Simulation summary

rev-vdW-DF2 gives chd adsorbed on Ru(0001) precovered with 1.9 C6H6 per nm² (1.59 nm² cell, chd: 1,3-cyclohexadiene) a closest C(ads)–Ru(surf) contact of 2.17 Å and a longest C-C bond length in the adsorbate of 1.53 Å.